First-principles data

crystal  space group  functional  remark  formation energy from the elements [eV per atom]  experimental value
NaLi2F3  Immm  PBE+D3(BJ)  -  -2.89  -
InGa2N3  P3m1  PET-OMAD-S (machine-learned potential)  -  -0.34  -
cubic ordered Zr0.75Ti0.25N  Pm-3m, no. 221  LDA  doubtful: it includes the strain energy of another functional's geometry  -2.13  -
wurtzite CuI  P63mc, no. 186  PW91  -  -0.29  CuI (F-43m): formation enthalpy = -68.2 kJ/mol (298 K)
hexagonal LaRh3B2  P6/mmm, no. 191  PBEsol  -  -0.70  -
cubic Li2AgGe  F-43m, no. 216  PBEsol  -  -0.34  -
Si2N2O  Cmc21  WC  doubtful: it includes the strain energy of another functional's geometry  -1.67  formation enthalpy = -925 kJ/mol (sinoite, 298.15 K)
ScCuS2  P3m1  PBE  -  -1.36  -
tetragonal NbRuPtIr  P4mm, no. 99  r²SCAN  -  -0.23  -
In2AlP3  I-4m2  PBE  -  -0.37  -
tetragonal TaTiNbN3  I4mm, no. 107  MACE-MPA-0 (machine-learned potential)  -  -1.24  -
cubic ordered ScAs0.75P0.25  Pm-3m, no. 221  PBEsol  -  -1.45  -
tetragonal BaCu2S2  -  r²SCAN  -  -1.12  -
tetragonal TaAs2  I4/mmm, no. 139  r²SCAN  -  -0.23  -
tetragonal TiRuAgGa  I-4m2, no. 119  PET-MAD-S 1.6 (machine-learned potential)  -  -0.24  -
cubic Mg8Pb3Ge  Pm-3m, no. 221  PBEsol  -  -0.13  -